Simulation summary

According to DFT-LDA, W substituting for V in TiVSi4 (P21/m) (1 in 4) has a density of states within about 0.4 eV of the Fermi level of 0.518 states/eV per atom.
At the DFT (PBEsol) level, the intermetallic FeCo$_5$ (11$\bar{2}$0) surface (P$\bar{6}$m2) (4.9-Å-thick slab) shows a computed band gap of 0.0 eV.